[DFT-r2SCAN] Sm2InGe2 (space group P4/mbm): mean Bader charge (Sm) = 1.41 e, mean Bader charge (In) = -0.36 e, mean Bader charge (Ge) = -1.23 e
[DFT-r2SCAN] CaLa2Cu2 (space group P4/mbm): resistivity times mean free path along worst axis = 20.4 ×10⁻¹⁶ Ω m²